Relaxed structures from a DFT study of these cases:
- HfCl4 adsorbed on a full inhibitor layer of 1,3-dimethylimidazol-2-ylidene (bound by IMe + H* → C5H9N2*; 0.8 per nm²) on amorphous HfO2 with 6.7 OH per nm²
- the reaction O-H* + HfCl4 → O-HfCl3* + HCl at a full inhibitor layer of 1,3-dimethylimidazol-2-ylidene (bound by IMe + H* → C5H9N2*; 0.8 per nm²) on amorphous HfO2 with 6.7 OH per nm²
- the reaction HfCl4 → HfCl3* + Cl* at a full inhibitor layer of 1,3-dimethylimidazol-2-ylidene (bound by IMe + H* → C5H9N2*; 0.8 per nm²) on amorphous HfO2 with 6.7 OH per nm²

They can include metastable forms and reference structures, such as a clean host or a free molecule. Learned potentials proposed many of the starting structures, and made any amorphous part.

A slab (C5Cl4H22Hf29N2O63), relaxed in r2SCAN+rVV10 with the first 49 atoms held:
125
Lattice="11.0452 0 0 -0.3012 10.8186 0 0 0 27.5" pbc="T T F"
H 3.936 6.808 6
O 4.147 7.473 6.655
H 0.503 1.544 7.021
H 2.618 3.776 7.005
O 1.034 0.885 7.479
O 1.971 3.436 7.627
H 6.892 8.544 7.691
O 1.544 9.102 7.869
O 9.528 8.735 8.066
Hf 3.057 7.979 8.209
H 4.377 10.627 8.22
O 2.018 6.307 8.3
O 4.565 9.685 8.312
O 6.901 8.257 8.61
Hf -0.088 9.996 8.559
O 10.165 4.413 8.75
Hf 2.333 1.742 8.914
O 4.261 1.958 8.916
Hf 1.026 4.792 8.981
H 6.879 6.044 8.958
O 9.872 0.572 9.287
O 6.962 5.309 9.578
O 7.571 2.533 9.751
Hf 8.725 8.243 9.782
O 1.72 0.124 9.932
Hf 5.617 9.168 10.042
O 1.548 3.061 10.13
Hf 8.717 4.309 10.109
O 3.958 7.954 10.117
Hf 5.618 2.347 10.356
O 9.403 6.454 10.389
O 10.53 9.066 10.431
O 5.564 0.263 10.567
Hf 8.797 1.012 10.78
O 7.66 9.826 10.836
O 0.983 5.385 10.872
O 5.046 4.194 10.951
O 6.887 7.56 10.973
O 9.74 2.813 11.215
Hf 6.206 5.764 11.69
O 1.466 8.172 11.661
Hf 0.733 10.249 11.7
Hf -0.152 6.857 11.828
Hf 0.517 3.438 11.92
O 7.726 4.499 11.956
O 4.279 2.079 12.061
O 6.846 1.814 12.203
Hf 3.387 7.977 12.179
O 5.192 9.052 12.168
O 9.956 0.185 12.275
O 4.187 6.15 12.343
O 0.993 1.49 12.361
O 10.285 5.044 12.602
O 2.782 10.198 12.575
Hf 5.145 0.316 12.655
Hf 4.014 3.959 12.792
O 9.405 8.125 12.802
Hf 7.379 8.704 12.754
O 2.043 4.045 13.133
O 6.815 6.871 13.485
O 6.689 10.464 13.508
Hf 7.448 3.151 13.595
O 5.8 4.363 13.563
O 0.44 9.919 13.74
O 0.4 6.869 13.914
Hf 10.771 1.074 14.001
O -0.058 3.147 14.229
O 8.835 1.761 14.304
O 3.013 8.128 14.262
O 4.457 0.118 14.564
O 3.876 2.785 14.587
Hf 10.254 5.135 14.583
Hf 10.13 8.625 14.741
O 8.295 4.715 14.82
H 5.759 4.959 14.847
Hf 2.255 10.116 14.767
O 7.903 8.757 14.894
O 6.462 1.918 15.006
O 1.571 1.216 15.09
Hf 1.922 3.327 15.107
O 3.238 5.254 15.07
Hf 7.837 0.207 15.169
Hf 7.454 6.673 15.385
Hf 1.902 6.831 15.363
O 9.576 10.541 15.406
O 9.495 6.853 15.576
O 0.797 5.015 15.828
O 5.845 5.399 15.788
O 0.98 8.634 15.871
Hf 4.682 1.61 15.972
H 6.004 8.678 16.566
O 3.346 0.079 16.778
O 6.465 0.1 16.753
Hf 4.161 4.853 16.81
O 6.234 7.775 16.835
O 2.967 3.233 16.914
H 6.388 3.346 17.101
O 2.879 6.53 17.234
O 5.462 3.143 17.278
H 0.096 10.125 17.356
H 3.446 10.236 17.36
H 6.306 10.555 17.639
H 3.038 7.152 17.958
H -0.099 5.241 18.147
Cl 8.06 5.872 18.078
H 8.93 0.705 18.382
N -0.002 1.048 18.447
C 9.723 1.432 18.421
C 0.184 10.495 18.374
H 1.837 2.162 18.507
C 9.699 2.787 18.526
C 0.76 2.134 18.551
N -0.038 3.206 18.604
H 8.884 3.489 18.569
O 5 5.684 18.623
H 1.471 4.627 18.674
H 1.232 10.486 18.659
C 0.4 4.576 18.846
Hf 6.238 7.384 18.902
Cl 4.227 8.765 19.093
H 10.638 9.881 19.05
H 5.33 4.987 19.205
Cl 7.707 9.31 19.19
H 0.159 4.852 19.872
Cl 6.521 6.644 21.147

A slab (C5Cl4H22Hf29N2O63), relaxed in r2SCAN+rVV10 with the first 49 atoms held:
125
Lattice="11.0452 0 0 -0.3012 10.8186 0 0 0 27.5" pbc="T T F"
H 3.936 6.808 6
O 4.147 7.473 6.655
H 0.503 1.544 7.021
H 2.618 3.776 7.005
O 1.034 0.885 7.479
O 1.971 3.436 7.627
H 6.892 8.544 7.691
O 1.544 9.102 7.869
O 9.528 8.735 8.066
Hf 3.057 7.979 8.209
H 4.377 10.627 8.22
O 2.018 6.307 8.3
O 4.565 9.685 8.312
O 6.901 8.257 8.61
Hf -0.088 9.996 8.559
O 10.165 4.413 8.75
Hf 2.333 1.742 8.914
O 4.261 1.958 8.916
Hf 1.026 4.792 8.981
H 6.879 6.044 8.958
O 9.872 0.572 9.287
O 6.962 5.309 9.578
O 7.571 2.533 9.751
Hf 8.725 8.243 9.782
O 1.72 0.124 9.932
Hf 5.617 9.168 10.042
O 1.548 3.061 10.13
Hf 8.717 4.309 10.109
O 3.958 7.954 10.117
Hf 5.618 2.347 10.356
O 9.403 6.454 10.389
O 10.53 9.066 10.431
O 5.564 0.263 10.567
Hf 8.797 1.012 10.78
O 7.66 9.826 10.836
O 0.983 5.385 10.872
O 5.046 4.194 10.951
O 6.887 7.56 10.973
O 9.74 2.813 11.215
Hf 6.206 5.764 11.69
O 1.466 8.172 11.661
Hf 0.733 10.249 11.7
Hf -0.152 6.857 11.828
Hf 0.517 3.438 11.92
O 7.726 4.499 11.956
O 4.279 2.079 12.061
O 6.846 1.814 12.203
Hf 3.387 7.977 12.179
O 5.192 9.052 12.168
O 9.957 0.186 12.275
O 4.188 6.149 12.343
O 0.994 1.492 12.362
O 10.289 5.046 12.606
O 2.781 10.197 12.574
Hf 5.145 0.315 12.653
Hf 4.016 3.958 12.79
O 9.407 8.125 12.804
Hf 7.382 8.703 12.753
O 2.045 4.049 13.132
O 6.815 6.869 13.48
O 6.691 10.464 13.505
Hf 7.449 3.152 13.593
O 5.8 4.359 13.56
O 0.438 9.921 13.741
O 0.403 6.87 13.92
Hf 10.77 1.076 14.001
O -0.056 3.149 14.23
O 8.836 1.763 14.308
O 3.011 8.128 14.263
O 4.454 0.118 14.562
O 3.876 2.788 14.592
Hf 10.257 5.138 14.59
Hf 10.132 8.627 14.747
O 8.297 4.718 14.81
Hf 2.252 10.113 14.768
H 5.751 4.956 14.852
O 7.903 8.754 14.892
O 6.461 1.914 15.005
O 1.57 1.219 15.093
Hf 1.922 3.333 15.102
O 3.235 5.259 15.079
Hf 7.834 0.205 15.167
Hf 7.457 6.664 15.377
Hf 1.9 6.838 15.371
O 9.57 10.544 15.403
O 9.495 6.855 15.578
O 0.798 5.015 15.84
O 5.84 5.395 15.789
O 0.981 8.641 15.878
Hf 4.688 1.605 15.968
H 6.057 8.678 16.585
O 6.455 0.077 16.743
O 3.347 0.069 16.777
Hf 4.159 4.854 16.817
O 6.251 7.76 16.832
O 2.955 3.241 16.917
H 6.382 3.34 17.148
O 2.885 6.538 17.243
O 5.45 3.136 17.288
H 3.448 10.234 17.367
H 10.423 10.344 17.56
H 6.324 10.576 17.639
H 1.353 0.003 17.889
Cl 8.047 5.776 18.043
H 3.052 7.158 17.966
H 1.637 2.451 18.115
H 1.147 4.938 18.289
C 0.051 10.748 18.312
C 0.638 2.377 18.542
O 5.011 5.684 18.63
N 10.952 1.271 18.677
H 10.596 5.457 18.85
Hf 6.29 7.356 18.888
N -0.087 3.413 18.976
C 0.387 4.791 19.051
Cl 4.308 8.765 19.122
Cl 7.818 9.255 19.1
C 9.729 1.606 19.212
H 5.341 4.976 19.198
H 0.049 10.115 19.199
H 8.979 0.859 19.411
C 9.735 2.954 19.402
H 8.985 3.623 19.787
H 0.79 4.985 20.045
Cl 6.626 6.615 21.132

A slab (C5H22Hf28N2O63), relaxed in r2SCAN+rVV10 with the first 49 atoms held:
120
Lattice="11.0452 0 0 -0.3012 10.8186 0 0 0 27.5" pbc="T T F"
H 3.936 6.808 6
O 4.147 7.473 6.655
H 0.503 1.544 7.021
H 2.618 3.776 7.005
O 1.034 0.885 7.479
O 1.971 3.436 7.627
H 6.892 8.544 7.691
O 1.544 9.102 7.869
O 9.528 8.735 8.066
Hf 3.057 7.979 8.209
H 4.377 10.627 8.22
O 2.018 6.307 8.3
O 4.565 9.685 8.312
O 6.901 8.257 8.61
Hf -0.088 9.996 8.559
O 10.165 4.413 8.75
Hf 2.333 1.742 8.914
O 4.261 1.958 8.916
Hf 1.026 4.792 8.981
H 6.879 6.044 8.958
O 9.872 0.572 9.287
O 6.962 5.309 9.578
O 7.571 2.533 9.751
Hf 8.725 8.243 9.782
O 1.72 0.124 9.932
Hf 5.617 9.168 10.042
O 1.548 3.061 10.13
Hf 8.717 4.309 10.109
O 3.958 7.954 10.117
Hf 5.618 2.347 10.356
O 9.403 6.454 10.389
O 10.53 9.066 10.431
O 5.564 0.263 10.567
Hf 8.797 1.012 10.78
O 7.66 9.826 10.836
O 0.983 5.385 10.872
O 5.046 4.194 10.951
O 6.887 7.56 10.973
O 9.74 2.813 11.215
Hf 6.206 5.764 11.69
O 1.466 8.172 11.661
Hf 0.733 10.249 11.7
Hf -0.152 6.857 11.828
Hf 0.517 3.438 11.92
O 7.726 4.499 11.956
O 4.279 2.079 12.061
O 6.846 1.814 12.203
Hf 3.387 7.977 12.179
O 5.192 9.052 12.168
O 9.959 0.183 12.273
O 4.172 6.144 12.341
O 0.996 1.492 12.363
O 10.282 5.041 12.603
O 2.781 10.197 12.581
Hf 5.144 0.314 12.658
Hf 7.377 8.692 12.749
Hf 4.015 3.958 12.788
O 9.413 8.107 12.82
O 2.042 4.06 13.143
O 6.768 6.893 13.463
O 6.693 10.461 13.486
Hf 7.438 3.156 13.593
O 5.794 4.367 13.574
O 0.437 9.911 13.742
O 0.406 6.851 13.925
Hf 10.768 1.073 13.997
O -0.053 3.147 14.239
O 8.835 1.766 14.324
O 3.006 8.113 14.262
O 4.467 0.087 14.579
O 3.862 2.758 14.558
Hf 10.259 5.125 14.585
Hf 10.142 8.626 14.762
Hf 2.257 10.099 14.765
O 8.3 4.71 14.866
H 5.689 5.067 14.884
O 7.911 8.755 14.885
O 6.46 1.911 14.98
O 1.546 1.209 15.1
Hf 1.944 3.325 15.118
Hf 7.822 0.193 15.151
O 3.224 5.229 15.153
Hf 7.486 6.694 15.383
Hf 1.908 6.811 15.362
O 9.575 10.544 15.415
O 9.528 6.84 15.634
O 5.797 5.508 15.803
O 0.782 4.996 15.86
O 0.978 8.626 15.889
Hf 4.677 1.609 15.958
O 3.37 0.023 16.733
O 6.496 0.169 16.771
H 6.424 3.361 16.832
O 3 3.155 16.929
Hf 4.192 4.837 16.914
H 10.405 1.337 17.088
O 5.541 3.158 17.16
O 7.042 7.366 17.232
H 6.008 10.141 17.194
H 2.671 0.294 17.335
O 2.789 6.519 17.292
H 6.34 6.902 17.713
H 0.776 2.168 17.782
C 10.782 1.883 17.954
H 2.897 7.199 17.959
H 7.994 2.3 18.242
N 9.999 3.092 18.176
H 0.504 4.576 18.177
H 10.57 6.935 18.2
C 8.629 3.169 18.315
C 10.511 4.317 18.301
H 8.805 7.117 18.346
C 8.321 4.479 18.53
N 9.513 5.174 18.517
O 5.025 5.581 18.622
H 7.364 4.963 18.673
C 9.685 6.606 18.741
H 10.718 1.244 18.835
H 4.673 6.217 19.244
H 9.797 6.791 19.81

A slab (C5Cl3H21Hf29N2O63), relaxed in r2SCAN+rVV10 with the first 49 atoms held:
123
Lattice="11.0452 0 0 -0.3012 10.8186 0 0 0 27.5" pbc="T T F"
H 3.936 6.808 6
O 4.147 7.473 6.655
H 0.503 1.544 7.021
H 2.618 3.776 7.005
O 1.034 0.885 7.479
O 1.971 3.436 7.627
H 6.892 8.544 7.691
O 1.544 9.102 7.869
O 9.528 8.735 8.066
Hf 3.057 7.979 8.209
H 4.377 10.627 8.22
O 2.018 6.307 8.3
O 4.565 9.685 8.312
O 6.901 8.257 8.61
Hf -0.088 9.996 8.559
O 10.165 4.413 8.75
Hf 2.333 1.742 8.914
O 4.261 1.958 8.916
Hf 1.026 4.792 8.981
H 6.879 6.044 8.958
O 9.872 0.572 9.287
O 6.962 5.309 9.578
O 7.571 2.533 9.751
Hf 8.725 8.243 9.782
O 1.72 0.124 9.932
Hf 5.617 9.168 10.042
O 1.548 3.061 10.13
Hf 8.717 4.309 10.109
O 3.958 7.954 10.117
Hf 5.618 2.347 10.356
O 9.403 6.454 10.389
O 10.53 9.066 10.431
O 5.564 0.263 10.567
Hf 8.797 1.012 10.78
O 7.66 9.826 10.836
O 0.983 5.385 10.872
O 5.046 4.194 10.951
O 6.887 7.56 10.973
O 9.74 2.813 11.215
Hf 6.206 5.764 11.69
O 1.466 8.172 11.661
Hf 0.733 10.249 11.7
Hf -0.152 6.857 11.828
Hf 0.517 3.438 11.92
O 7.726 4.499 11.956
O 4.279 2.079 12.061
O 6.846 1.814 12.203
Hf 3.387 7.977 12.179
O 5.192 9.052 12.168
O 9.959 0.174 12.26
O 0.991 1.488 12.348
O 4.18 6.145 12.343
Hf 5.159 0.325 12.61
O 10.288 5.04 12.626
O 2.795 10.228 12.617
Hf 7.403 8.691 12.723
Hf 4.026 3.945 12.819
O 9.428 8.099 12.784
O 2.054 4.021 13.138
O 6.706 10.467 13.428
O 6.794 6.897 13.471
Hf 7.427 3.17 13.621
O 5.785 4.366 13.621
O 0.421 9.896 13.721
O 0.387 6.852 13.946
Hf 10.771 1.086 13.988
O 8.848 1.802 14.263
O -0.032 3.152 14.252
O 3.013 8.096 14.251
O 3.857 2.609 14.537
Hf 10.244 5.122 14.619
O 4.262 10.75 14.629
Hf 10.148 8.606 14.748
O 7.962 8.775 14.804
Hf 2.173 10.061 14.804
O 8.273 4.713 14.899
H 5.636 5.209 14.925
O 6.479 1.848 15.049
Hf 7.868 0.18 15.083
O 1.534 1.183 15.082
Hf 1.967 3.298 15.12
O 3.222 5.161 15.117
H 4.887 10.218 15.171
Hf 1.944 6.767 15.361
Hf 7.445 6.793 15.411
O 9.599 10.55 15.382
O 9.493 6.852 15.664
O 5.732 5.702 15.804
O 0.792 4.985 15.873
O 0.994 8.634 15.855
Hf 4.684 1.692 16.118
O 6.131 10.385 16.374
H 6.528 3.52 16.599
O 3.074 10.784 16.643
O 3.124 3.101 16.9
O 5.653 3.339 16.956
Hf 4.213 4.874 16.964
O 6.828 7.748 17.118
H 10.403 1.324 17.193
O 2.884 6.602 17.216
H 2.626 10.794 17.495
H 0.705 2.258 17.901
H 3.045 7.243 17.922
Hf 6.197 9.337 17.993
C 10.738 1.887 18.065
H 0.215 4.645 18.233
N 9.855 3.023 18.31
C 10.257 4.291 18.402
H 7.933 2.049 18.523
C 8.493 2.973 18.519
H 10.149 6.895 18.473
H 8.379 6.96 18.453
Cl 5.407 0.891 18.729
C 8.075 4.252 18.74
N 9.195 5.053 18.667
O 4.824 5.326 18.781
H 10.726 1.228 18.932
H 7.083 4.648 18.93
C 9.243 6.491 18.918
Cl 8.24 9.913 19.075
H 4.706 6.142 19.275
Cl 4.352 8.451 19.317
H 9.234 6.673 19.992

A slab (C5H22Hf28N2O63), relaxed in r2SCAN+rVV10 with the first 49 atoms held:
120
Lattice="11.0452 0 0 -0.3012 10.8186 0 0 0 27.5" pbc="T T F"
H 3.936 6.808 6
O 4.147 7.473 6.655
H 0.503 1.544 7.021
H 2.618 3.776 7.005
O 1.034 0.885 7.479
O 1.971 3.436 7.627
H 6.892 8.544 7.691
O 1.544 9.102 7.869
O 9.528 8.735 8.066
Hf 3.057 7.979 8.209
H 4.377 10.627 8.22
O 2.018 6.307 8.3
O 4.565 9.685 8.312
O 6.901 8.257 8.61
Hf -0.088 9.996 8.559
O 10.165 4.413 8.75
Hf 2.333 1.742 8.914
O 4.261 1.958 8.916
Hf 1.026 4.792 8.981
H 6.879 6.044 8.958
O 9.872 0.572 9.287
O 6.962 5.309 9.578
O 7.571 2.533 9.751
Hf 8.725 8.243 9.782
O 1.72 0.124 9.932
Hf 5.617 9.168 10.042
O 1.548 3.061 10.13
Hf 8.717 4.309 10.109
O 3.958 7.954 10.117
Hf 5.618 2.347 10.356
O 9.403 6.454 10.389
O 10.53 9.066 10.431
O 5.564 0.263 10.567
Hf 8.797 1.012 10.78
O 7.66 9.826 10.836
O 0.983 5.385 10.872
O 5.046 4.194 10.951
O 6.887 7.56 10.973
O 9.74 2.813 11.215
Hf 6.206 5.764 11.69
O 1.466 8.172 11.661
Hf 0.733 10.249 11.7
Hf -0.152 6.857 11.828
Hf 0.517 3.438 11.92
O 7.726 4.499 11.956
O 4.279 2.079 12.061
O 6.846 1.814 12.203
Hf 3.387 7.977 12.179
O 5.192 9.052 12.168
O 9.959 0.183 12.273
O 4.172 6.144 12.341
O 0.996 1.492 12.362
O 10.282 5.041 12.603
O 2.781 10.197 12.581
Hf 5.144 0.314 12.658
Hf 7.377 8.692 12.749
Hf 4.015 3.958 12.789
O 9.413 8.106 12.819
O 2.042 4.06 13.143
O 6.768 6.893 13.463
O 6.693 10.461 13.486
Hf 7.438 3.156 13.593
O 5.794 4.367 13.574
O 0.437 9.911 13.742
O 0.406 6.851 13.925
Hf 10.768 1.073 13.997
O -0.053 3.147 14.238
O 8.835 1.766 14.324
O 3.006 8.113 14.262
O 4.467 0.087 14.579
O 3.862 2.758 14.559
Hf 10.259 5.125 14.585
Hf 10.142 8.626 14.762
Hf 2.257 10.099 14.765
O 8.3 4.71 14.866
H 5.69 5.065 14.885
O 7.912 8.756 14.885
O 6.46 1.911 14.98
O 1.546 1.209 15.1
Hf 1.944 3.324 15.118
Hf 7.823 0.193 15.151
O 3.224 5.23 15.153
Hf 7.485 6.695 15.383
Hf 1.907 6.811 15.362
O 9.576 10.544 15.415
O 9.527 6.84 15.635
O 5.798 5.506 15.804
O 0.782 4.996 15.859
O 0.978 8.625 15.889
Hf 4.678 1.608 15.958
O 3.369 0.024 16.733
O 6.494 0.168 16.77
H 6.423 3.362 16.835
O 2.999 3.157 16.93
Hf 4.192 4.837 16.914
H 10.405 1.382 17.074
O 5.54 3.158 17.162
O 7.033 7.375 17.226
H 6.006 10.139 17.191
H 2.669 0.296 17.334
O 2.787 6.518 17.292
H 6.332 6.91 17.708
H 0.772 2.204 17.785
C 10.778 1.918 17.948
H 2.896 7.199 17.958
N 9.993 3.125 18.178
H 0.494 4.613 18.171
H 10.555 6.968 18.203
H 7.991 2.327 18.252
C 8.623 3.198 18.323
C 10.502 4.351 18.302
H 8.79 7.146 18.35
C 8.312 4.506 18.54
N 9.502 5.204 18.522
O 5.025 5.586 18.621
H 7.354 4.986 18.686
C 9.671 6.638 18.745
H 10.707 1.269 18.821
H 4.666 6.217 19.243
H 9.784 6.824 19.814

A slab (C5Cl4H22Hf29N2O63), relaxed in r2SCAN+rVV10 with the first 49 atoms held:
125
Lattice="11.0452 0 0 -0.3012 10.8186 0 0 0 27.5" pbc="T T F"
H 3.936 6.808 6
O 4.147 7.473 6.655
H 0.503 1.544 7.021
H 2.618 3.776 7.005
O 1.034 0.885 7.479
O 1.971 3.436 7.627
H 6.892 8.544 7.691
O 1.544 9.102 7.869
O 9.528 8.735 8.066
Hf 3.057 7.979 8.209
H 4.377 10.627 8.22
O 2.018 6.307 8.3
O 4.565 9.685 8.312
O 6.901 8.257 8.61
Hf -0.088 9.996 8.559
O 10.165 4.413 8.75
Hf 2.333 1.742 8.914
O 4.261 1.958 8.916
Hf 1.026 4.792 8.981
H 6.879 6.044 8.958
O 9.872 0.572 9.287
O 6.962 5.309 9.578
O 7.571 2.533 9.751
Hf 8.725 8.243 9.782
O 1.72 0.124 9.932
Hf 5.617 9.168 10.042
O 1.548 3.061 10.13
Hf 8.717 4.309 10.109
O 3.958 7.954 10.117
Hf 5.618 2.347 10.356
O 9.403 6.454 10.389
O 10.53 9.066 10.431
O 5.564 0.263 10.567
Hf 8.797 1.012 10.78
O 7.66 9.826 10.836
O 0.983 5.385 10.872
O 5.046 4.194 10.951
O 6.887 7.56 10.973
O 9.74 2.813 11.215
Hf 6.206 5.764 11.69
O 1.466 8.172 11.661
Hf 0.733 10.249 11.7
Hf -0.152 6.857 11.828
Hf 0.517 3.438 11.92
O 7.726 4.499 11.956
O 4.279 2.079 12.061
O 6.846 1.814 12.203
Hf 3.387 7.977 12.179
O 5.192 9.052 12.168
O 9.97 0.177 12.243
O 1.002 1.493 12.34
O 4.192 6.148 12.349
O 10.272 5.051 12.602
O 2.802 10.198 12.574
Hf 5.141 0.308 12.66
Hf 7.393 8.72 12.737
Hf 4.012 3.958 12.79
O 9.416 8.114 12.8
O 2.04 4.061 13.132
O 6.818 6.891 13.463
O 6.707 10.463 13.509
Hf 7.414 3.138 13.622
O 5.781 4.353 13.611
O 0.453 9.897 13.715
O 0.381 6.855 13.932
Hf 10.758 1.083 13.963
O -0.073 3.159 14.2
O 8.82 1.771 14.303
O 3.008 8.118 14.268
O 3.839 2.738 14.533
O 4.457 0.116 14.596
Hf 10.225 5.125 14.583
Hf 10.16 8.61 14.742
Hf 2.227 10.11 14.766
O 8.253 4.734 14.861
H 5.67 5.166 14.864
O 7.94 8.738 14.881
O 1.524 1.233 15.056
Hf 1.921 3.324 15.092
O 3.228 5.243 15.103
Hf 7.873 0.172 15.205
O 6.488 1.834 15.158
O 9.616 10.525 15.28
Hf 1.895 6.807 15.358
Hf 7.457 6.755 15.361
H 5.109 10.137 15.578
O 9.494 6.837 15.661
O 0.773 4.981 15.818
O 5.747 5.675 15.753
O 0.973 8.626 15.874
Hf 4.591 1.716 16.046
O 5.864 10.127 16.243
O 3.318 0.032 16.652
H 6.459 3.486 16.704
O 3.052 3.165 16.889
Hf 4.174 4.917 16.878
O 5.558 3.345 17.009
H 10.552 2.162 17.087
O 6.672 7.657 17.234
O 2.645 6.422 17.313
H 2.841 0.007 17.486
H 6.169 6.924 17.709
Cl 8.199 10.745 17.822
H 0.932 2.839 17.932
H 2.888 7.144 17.917
C 10.92 2.588 18.022
H 0.675 5.279 18.223
Hf 6.034 9.457 18.166
N 10.168 3.795 18.339
H 10.804 7.609 18.283
C 10.69 5.021 18.411
H 9.041 7.823 18.352
O 5.145 5.8 18.454
H 8.177 3.002 18.571
C 8.809 3.876 18.564
N 9.71 5.882 18.676
Cl 5.436 0.902 18.757
H 10.784 1.854 18.813
C 8.521 5.19 18.777
C 9.892 7.325 18.805
Cl 3.847 8.69 18.893
H 7.582 5.673 19.003
H 4.766 6.364 19.134
H 9.945 7.6 19.857
Cl 6.996 8.73 20.246

A slab (C5Cl4H22Hf29N2O63), relaxed in r2SCAN+rVV10 with the first 49 atoms held:
125
Lattice="11.0452 0 0 -0.3012 10.8186 0 0 0 27.5" pbc="T T F"
H 3.936 6.808 6
O 4.147 7.473 6.655
H 0.503 1.544 7.021
H 2.618 3.776 7.005
O 1.034 0.885 7.479
O 1.971 3.436 7.627
H 6.892 8.544 7.691
O 1.544 9.102 7.869
O 9.528 8.735 8.066
Hf 3.057 7.979 8.209
H 4.377 10.627 8.22
O 2.018 6.307 8.3
O 4.565 9.685 8.312
O 6.901 8.257 8.61
Hf -0.088 9.996 8.559
O 10.165 4.413 8.75
Hf 2.333 1.742 8.914
O 4.261 1.958 8.916
Hf 1.026 4.792 8.981
H 6.879 6.044 8.958
O 9.872 0.572 9.287
O 6.962 5.309 9.578
O 7.571 2.533 9.751
Hf 8.725 8.243 9.782
O 1.72 0.124 9.932
Hf 5.617 9.168 10.042
O 1.548 3.061 10.13
Hf 8.717 4.309 10.109
O 3.958 7.954 10.117
Hf 5.618 2.347 10.356
O 9.403 6.454 10.389
O 10.53 9.066 10.431
O 5.564 0.263 10.567
Hf 8.797 1.012 10.78
O 7.66 9.826 10.836
O 0.983 5.385 10.872
O 5.046 4.194 10.951
O 6.887 7.56 10.973
O 9.74 2.813 11.215
Hf 6.206 5.764 11.69
O 1.466 8.172 11.661
Hf 0.733 10.249 11.7
Hf -0.152 6.857 11.828
Hf 0.517 3.438 11.92
O 7.726 4.499 11.956
O 4.279 2.079 12.061
O 6.846 1.814 12.203
Hf 3.387 7.977 12.179
O 5.192 9.052 12.168
O 9.971 0.178 12.243
O 1.004 1.493 12.341
O 4.193 6.148 12.35
O 10.273 5.05 12.602
O 2.802 10.198 12.574
Hf 5.141 0.308 12.66
Hf 7.393 8.719 12.738
Hf 4.011 3.958 12.791
O 9.416 8.114 12.801
O 2.04 4.061 13.133
O 6.819 6.89 13.465
O 6.706 10.462 13.507
Hf 7.414 3.139 13.621
O 5.781 4.354 13.612
O 0.453 9.897 13.715
O 0.381 6.854 13.931
Hf 10.76 1.083 13.964
O -0.072 3.16 14.203
O 8.822 1.772 14.299
O 3.01 8.117 14.266
O 3.839 2.736 14.533
O 4.458 0.111 14.597
Hf 10.227 5.125 14.583
Hf 10.161 8.61 14.742
Hf 2.227 10.109 14.766
O 8.255 4.733 14.863
H 5.675 5.161 14.862
O 7.938 8.739 14.883
O 1.526 1.233 15.058
Hf 1.921 3.323 15.096
O 3.229 5.24 15.102
Hf 7.874 0.176 15.201
O 6.486 1.836 15.151
O 9.616 10.524 15.28
Hf 1.899 6.806 15.354
Hf 7.457 6.755 15.364
H 5.111 10.136 15.578
O 9.494 6.838 15.664
O 0.774 4.984 15.822
O 5.75 5.669 15.754
O 0.975 8.626 15.872
Hf 4.591 1.711 16.045
O 5.864 10.138 16.246
O 3.319 0.024 16.654
H 6.459 3.477 16.701
O 3.051 3.163 16.89
Hf 4.178 4.912 16.878
O 5.559 3.337 17.011
H 10.431 2.351 17.114
O 6.658 7.666 17.229
O 2.657 6.434 17.307
H 2.831 0.016 17.482
H 6.158 6.929 17.701
Cl 8.183 10.807 17.811
H 2.912 7.155 17.908
H 0.828 2.891 18.02
C 10.798 2.724 18.073
H 0.729 5.367 18.214
H 9.304 8.062 18.248
Hf 6.045 9.47 18.166
H 0.002 7.734 18.323
N 10.136 3.983 18.392
C 10.735 5.175 18.431
O 5.139 5.791 18.456
H 8.106 3.322 18.69
C 8.792 4.153 18.651
N 9.818 6.099 18.707
Cl 5.41 0.895 18.767
H 10.57 1.988 18.84
C 10.084 7.531 18.787
C 8.592 5.485 18.851
Cl 3.883 8.669 18.936
H 7.7 6.035 19.101
H 4.758 6.366 19.126
H 10.075 7.853 19.827
Cl 7.092 8.766 20.217
